compound, symmetry, method, result
Zr4C2BiAs, P-6m2, DFT-r2SCAN, average net Bader charge per Zr atom 1.69 e; average net Bader charge per C atom -2.20 e; average net Bader charge per Bi atom -0.93 e; average net Bader charge per As atom -1.44 e
Gd3NiPdAgIn3, P-6, DFT-r2SCAN, on-site magnetic moment m_Gd 7.14 Bohr magnetons; on-site magnetic moment m_Ni 0.03 Bohr magnetons; on-site magnetic moment m_Pd -0.03 Bohr magnetons; on-site magnetic moment m_Ag 0.04 Bohr magnetons
Na2LiNpI6, R3, r²SCAN+rVV10, ΔHf -1.40 eV per atom
NaLiGe2Cl6, R3, r²SCAN+rVV10, Li NQCC (absolute value) 0.041 MHz; highest Li NQR frequency 0.021 MHz
C6H3Ag2ClO4S, P2_1/c, r²SCAN+SOC, valence-band spin splitting 0.00 meV; valence-band linear Rashba/Dresselhaus spin-splitting coefficient 0.00 eV Å; spin-splitting energy ΔE (CB) 0.00 meV; SOC-induced spin-splitting parameter α (conduction band) 0.00 eV Å
CaAuAl6, P4/mmm, DFT-r2SCAN, unscreened Drude plasma energy 4.22 eV; minimum unscreened plasma energy over polarizations 3.65 eV; energy of the lowest-lying plasmon 13.38 eV; opaque-surface solar absorptance α_sol 41 %; visible transmittance T_vis at a film thickness of 10 nm 14 %; hyperbolic spectral bandwidth Δ(ħω) 0.00 eV
Sr2ScAu4Ga3, P-4m2, DFT-r2SCAN, "ε″ (interband, 0.5 eV) 72; ε″ (interband, 0.75 eV) 56; ε″ (interband, 1 eV) 37; ε″ (interband, 1.25 eV) 21; ε″ (interband, 1.5 eV) 25; ε″ (interband, 2 eV) 15"
BaSrPd2P2, P-3m1, DFT-r2SCAN, average net Bader charge per Ba atom 1.31 e; average net Bader charge per Sr atom 1.44 e; average net Bader charge per Pd atom -0.49 e; average net Bader charge per P atom -0.89 e